ZnBe2S2Se (C222, orthorhombic) / r2SCAN meta-GGA (remark: doubtful) / directionally averaged hole effective mass (harmonic mean) 0.499 m_e
MoFe5 (P-62m, hexagonal) / MACE-MPA-0 (machine-learned potential) / ΔEf 0.1 eV per atom
Rb2LaReN4 (I-4, tetragonal), at 1 GPa / r2SCAN meta-GGA / average volume per atom 21 Å3/atom
Zr2CoZn (P4/mmm), on the lattice of Ti2CoZn / r2SCAN meta-GGA / DOS within ~0.2 eV of EF 0.684 states/eV per atom / average Fermi velocity 3.536 10⁵ m/s